Simulation summary

## Pb2ZnSeTe2 (I-4m2)
HSE06 results
calculated min. direct gap: 1.381 eV
harmonic mean of the directional hole effective masses: 0.528 m₀

## HgScOSe (C2/m)
PBEsol results
calculated min. direct gap: 1.311 eV

## SrPtO3 (Cmcm)
LDA results
calculated min. direct gap: 0.956 eV

## Hg2InAlCl4 (Cm)
HISS results
calculated min. direct gap: 1.224 eV